{"formula": "AcSCl", "sg": "F-43m", "case": "+1% biaxial strain in the (111) plane", "xc": "HSE06 hybrid DFT", "volume [Å³/atom]": 29}
{"formula": "Ge2SO3", "sg": "Cm", "xc": "RPA@r²SCAN", "formation energy [eV/atom]": -1.2}
{"formula": "hexagonal MoVSe₄", "sg": "P-6m2, No. 187", "xc": "HSE06 hybrid DFT", "theoretical band gap [eV]": 0.3}
{"formula": "tetragonal Al₄ScAs₅", "sg": "I-4, No. 82", "xc": "DFT-LDA", "formation energy [eV/atom]": -0.5}